Simulation summary

According to r2SCAN on HSE06 geometries, an oxygen-for-arsenic substitution adjacent to a vacant gallium site (O_As–Va_Ga) in ZB GaAs (charge -1, spin 1/2, about Cs symmetry, nucleus: As with 3 Ga at 2.43 to 2.47 Å, with the most spin, mean of 2 alike) has a quadrupole coupling eQVzz/h of ⁷⁵As of 42.8 MHz and a net spin on the atom (in its Voronoi cell) of 0.242 electrons.
According to DD-PBE0 on HSE06 geometries, As on Si's site in α-quartz SiO2 in P3221 (charge 0, spin 1/2, about C2 symmetry, nucleus: As with 4 O at 1.74 to 1.82 Å, part of the defect and with the most spin) (remark: this charge is never the stable one) has a quadrupole coupling eQVzz/h of ⁷⁵As of -85.6 MHz and a net spin on the atom (in its Voronoi cell) of 0.412 electrons.
According to DD-PBE0 on HSE06 geometries, an arsenic-for-silicon substitution adjacent to a vacant silicon site (As_Si–Va_Si) in 4H-SiC (4H polytype, charge -2, spin 1/2, on the quasi-cubic site of Si and the quasi-cubic site of Si, about C1 symmetry, nucleus: As with 4 C at 1.81 to 1.96 Å, part of the defect, 4.87 Å from the atom with the most spin) has a quadrupole coupling eQVzz/h of ⁷⁵As of -85.1 MHz and a net spin on the atom (in its Voronoi cell) of 0.002 electrons.